Calculated properties

SrPbO2 (space group Pmc21) by r²SCAN+rVV10 -> average bond length from Sr to its 4 closest atoms 2.582 Å
SrCaNi2C2 (space group Fmmm) by r2SCAN -> average bond length from Sr to its 4 closest atoms 2.680 Å